DFT results

Calculations on wurtzite AlN with Mg on 4.17% of the cation sites and Hf on 4.17% of the cation sites (stress-free, one quasi-random Al44Mg2Hf2N48 cell, lowest unconstrained path found for polarization reversal in 48 formula units) with LDA (remark: not checked against measurements) yield a switching barrier of 88.3 meV per formula unit.
With ωB97M-V/C-PCM//B3LYP-D4 with no outer waters, we obtain for the reaction [Mn(NH3)3(H2O)3]²⁺ + NH3 ⇌ [Mn(NH3)4(H2O)2]²⁺ + H2O in aqueous solution (remark: the same calculation in ωB97M-V/SMD missed its lab check) a log10 of the binding constant at 25 °C of 2.3.
With PBEsol ΔSCF on r²SCAN+rVV10 geometries, we obtain for a surface Ir atom (bonded to 9 Ir, and to N of the adsorbate; level with the adsorbate-free surface's top heavy atom; one of 3 alike) beside the adsorbed product of the step N2H4 → NHNH2* + H* (N2H4 dissociates at a bond to H) on clean Ir(111) surface (coverage 0.98 per nm²) (remark: the product may have lower forms) a core-level Ir 4f7/2 binding energy (from the Fermi level, calibrated to one measured line) of 60.66 eV and a core-level Ir 4f7/2 binding-energy shift (relative to the substrate's own line) of -0.15 eV.
Calculations on an 8-layer stack of BN in Ab Bc Ca Ab Bc Ca Ab Bc stacking (sites lettered from the bottom, anions in capitals) with rev-vdW-DF2 with spin-orbit coupling (remark: not checked against measurements) yield a valence band maximum relative to the vacuum above (at K) of -5.054 eV, a share of the valence band maximum on layer 1 from the bottom of 100 %, a share of the valence band maximum on layer 2 from the bottom of 0.00 %, a share of the valence band maximum on layer 3 from the bottom of 0.00 %, a share of the valence band maximum on layer 4 from the bottom of 0.00 % and a share of the valence band maximum on layer 5 from the bottom of 0.00 %.
Calculations on the dissociation of adsorbed SiCl3CH3 into adsorbed CH3 and SiCl3 on the Si-terminated (112) surface of tetragonal WSi2 with rev-vdW-DF2 (remark: this method missed its lab check; only an estimate, as no saddle converged) yield an activation barrier from the adsorbed reactant of 1.96 eV and an energy of the transition state relative to the gas-phase reactant of 1.52 eV.
Calculations on e + SnF3(NH2) → F + SnF2(NH2)+ + 2e (dissociative ionization, gas phase) with ωB97M-V//ωB97X-D3(BJ) (remark: not checked against measurements; a structure keeps a stray imaginary mode) yield a thermochemical threshold energy at 0 K of 13.42 eV.
Calculations on B on Si's site next to S on O's site in α-quartz SiO2 [P3221] (charge 0, C1 symmetry) with PBEsol at r²SCAN's lattice yield a mean distance from B to 3 O neighbours (for the defect's B) of 1.408 Å.
With transition-state theory on PBE0-D3(BJ), we obtain for the gas-phase reaction Bi(NHtBu)3 → Bi(NH2)(NHtBu)2 + Me2C=CH2 (remark: not checked against measurements) a log10 of the high-pressure rate constant in s⁻¹ (200 °C) of -14.3, a log10 of the high-pressure rate constant in s⁻¹ (300 °C) of -9.4 and a log10 of the high-pressure rate constant in s⁻¹ (400 °C) of -5.9.
With r²SCAN with half a core hole, we obtain for an O atom (neighbours Ga at 1.84 Å (which has 4 O), Ga at 1.84 Å (4 O), In at 2.18 Å (5 O)) in amorphous InGaZnO4 of low density (4.75 g/cm³) (defect-free, quenched sample 2, 1 eV broadening, energy scale calibrated to ZnO's measured peak) (remark: such values missed their lab check; a learned potential made the glass) an onset of the O K-edge absorption (where the cross-section reaches 0.25 Mb) of 532.10 eV, a centroid of the O K-edge absorption (over 528 to 548 eV) of 539.20 eV, a peak energy of the O K-edge absorption (1st of 2 peaks) of 538.0 eV and a peak energy of the O K-edge absorption (2nd of 2 peaks) of 540.9 eV.
With PBEsol ΔSCF on r²SCAN+rVV10 geometries, we obtain for a surface Ni atom (bonded to H, 6 Al and 4 Ni, and to 2 B of the adsorbate; level with the adsorbate-free surface's top heavy atom) beside reacted B2H6 (split into B2H5 (on Al and Ni) and H (on Ni)) on clean NiAl(110) surface (coverage 1.08 per nm²) (remark: its lab check passed, but had no case like this; other products may be lower) a core-level Ni 2p3/2 binding energy (from the Fermi level, calibrated to one measured line) of 853.24 eV and a core-level Ni 2p3/2 binding-energy shift (relative to the substrate's own line) of 0.37 eV.
Calculations on the Na_Si defect in zinc-blende silicon carbide with DD-RSH-CAM (remark: a further charge may be stable) yield a highest stable charge of 0.00 e and a lowest stable charge of -2 e.
Calculations on the gas-phase reaction Ni(CH2CHCH2)Cp → Ni(CH2CHCH2) + Cp with r²SCAN+rVV10//PBE0-D3(BJ) (remark: not checked against measurements) yield a reaction enthalpy at 298 K of 415.2 kJ/mol.
With HISS, we obtain for interstitial C in α-Al2O3 [R-3c] (net spin 1 μB at charge +1 and 0 μB at charge 0, in a metastable form at charge 0) (remark: one charge is never the lowest (negative U); such values missed their lab check) a vertical emission energy if radiative (electron capture at charge +1) of 1.30 eV, a vertical photoionization energy (electron release from charge 0) of 6.93 eV, a vertical emission energy if radiative (hole capture at charge 0) of 2.51 eV and a vertical photoionization energy (hole release from charge +1) of 8.14 eV.
Calculations on a C atom (bonded to 3 H and N; one of 6 alike) of intact adsorbed ZrCp(NMe2)3 on a-HfO2 (6.7 OH/nm²) (coverage 0.84 per nm²) with r²SCAN on r²SCAN+rVV10 geometries (remark: one small patch, and a learned potential made the glass; a bond of the surface opens) yield a Bader charge of C (ground state) of 0.44 e, a Bader charge of C (with the core hole, counting its charge) of -0.73 e, an adsorbate's gain of Bader electrons with the core hole (which overstates the charge transfer) of 0.09 and a range of the initial-state C 1s shifts over the like atoms (highest less lowest) of 0.51 eV.
Calculations on the reaction cyclo[CH(O)CHCHCHCHCH]* + O* → cyclo[CCH(O)CHCHCHCH]* + OH* on Ru(10-11) with rev-vdW-DF2 (remark: this method missed its lab check) yield an activation barrier from the separately adsorbed reactants of 1.62 eV.
Calculations on the H_i defect in 2H-tungsten disulfide [P63/mmc, No. 194] (2H polytype, at the measured lattice, charge +1, D3h symmetry, local vibrational mode: the highest of 3, 2-fold degenerate) with RPBE yield a harmonic wavenumber of 1580 cm-1.